Calculated properties

[transition-state theory on r2SCAN+rVV10] pristine W(110), reaction MoOCl4 → MoOCl3* + Cl* at a full inhibitor layer of trimethoxy(propyl)silane (bound by Si(nPr)(OMe)3 → SiC5H13O2* + CH2O* + ½ H2; 2.0 per nm²), less one molecule per cell,, 1.48 nm² slab cell, gas phase at 10 Pa (remark: not checked against measurements; an unconfirmed saddle; other bonds change too; the reference layer relaxed to a lower form; with estimated vibrations): log10 of the prefactor of the reaction from the adsorbed state in s⁻¹ at 400 °C = 13.2, log10[k(400 °C)/s⁻¹] for the adsorbed precursor state reacting = 12.4
[transition-state theory on r2SCAN+rVV10] amorphous HfO2 with 6.7 OH per nm², reaction HfCl4 → HfCl3* + Cl* at a full inhibitor layer of methanesulfonic acid (bound by MeSO3H + OH* → CH3SO3* + H2O; 4.2 per nm²), less one molecule per cell,, 1.19 nm² cell, gas at 10 Pa (remark: not checked against measurements; one patch of a glass that a learned potential made; the reference layer relaxed to a lower form; with estimated vibrations): log10 of the prefactor of the reaction from the adsorbed state in s⁻¹ at 250 °C = 12.1, log10[k(250 °C)/s⁻¹] for the adsorbed precursor state reacting = 3.0
[transition-state theory on r2SCAN+rVV10] bare Ru(0001), reaction [C5H9O2]* + Hf(NMe2)4 → NMe2* + [C5H9O2]Hf(NMe2)3* (Hf(NMe2)4 = tetrakis(dimethylamido)hafnium) at a full inhibitor layer of pivalic acid (bound by tBuCOOH → C5H9O2* + ½ H2; 3.8 per nm²), less one molecule per cell,, 1.57 nm² cell, gas at 10 Pa (remark: not checked against measurements; with estimated vibrations): log10 of the prefactor of the reaction from the adsorbed state in s⁻¹ at 250 °C = 8.6, log10[k(250 °C)/s⁻¹] for the adsorbed precursor state reacting = -8.1
[transition-state theory on r2SCAN+rVV10] methylated amorphous SiO2 (a model of SiOCH), with 2.8 Si-CH3 and 1.4 OH per nm², reaction O-[C4H12NSi]* + Ru(EtCp)(dmpd) → O-Ru(EtCp)* + [C4H12NSi]dmpd (Ru(EtCp)(dmpd) = (2,4-dimethylpentadienyl)(ethylcyclopentadienyl)ruthenium) at a full inhibitor layer of bis(dimethylamino)dimethylsilane (bound by SiMe2(NMe2)2 + H* → SiC4H12N* + C2H7N; 0.7 per nm²), 1.45 nm² cell, gas at 10 Pa (remark: not checked against measurements; a higher saddle may lie on the way; one patch of a glass that a learned potential made; the slab may have a lower form; with estimated vibrations): log10 of the prefactor of the reaction from the adsorbed state in s⁻¹ at 250 °C = 13.7, log10[k(250 °C)/s⁻¹] for the adsorbed precursor state reacting = -17.9
[transition-state theory on r2SCAN+rVV10] pristine Cu(111), reaction [C5H7O2]* + Hf(NEtMe)4 → NEtMe* + [C5H7O2]Hf(NEtMe)3* (Hf(NEtMe)4 = tetrakis(ethylmethylamido)hafnium) at a full inhibitor layer of acetylacetone (enol) (bound by Hacac → C5H7O2* + ½ H2; 2.7 per nm²), 1.48 nm² slab cell, gas phase at 10 Pa (remark: not checked against measurements; from a constrained structure, not a true saddle; with estimated vibrations): log10 of the prefactor of the reaction from the adsorbed state in s⁻¹ at 250 °C = 13.1, log10[k(250 °C)/s⁻¹] for the adsorbed precursor state reacting = 3.9
[transition-state theory on r2SCAN+rVV10] amorphous Si3N4 with 4.3 NH2 and 4.3 NH per nm², reaction N-H* + Ru(tmm)(CO)3 → N-Ru(CO)3(tmm·H)* (Ru(tmm)(CO)3 = tricarbonyl(trimethylenemethane)ruthenium) at a full inhibitor layer of methanesulfonic acid (bound by MeSO3H + NH2* → CH3SO3* + NH3; 3.4 per nm²), less one molecule per cell,, 1.16 nm² cell, gas at 10 Pa (remark: not checked against measurements; its edge-sharing tetrahedra may be unusually reactive; one patch of a glass that a learned potential made; the slab has a lower form; with estimated vibrations): log10 of the prefactor of the reaction from the adsorbed state in s⁻¹ at 250 °C = 13.2, log10[k(250 °C)/s⁻¹] for the adsorbed precursor state reacting = -4.6
[transition-state theory on r2SCAN+rVV10] amorphous Al2O3 with 7.2 OH per nm², reaction BuCCH → C6H9* + H* (by C-H scission; BuCCH = 1-hexyne), 1.11 nm² cell, gas at 10 Pa (remark: this method missed its lab check on sticking probabilities; a lower path may exist; includes a surface proton's move; one patch of a glass that a learned potential made; the slab has a lower form; with estimated vibrations): log10 of the prefactor of the reaction from the adsorbed state in s⁻¹ at 250 °C = 10.9, log10[k(250 °C)/s⁻¹] for the adsorbed precursor state reacting = -0.4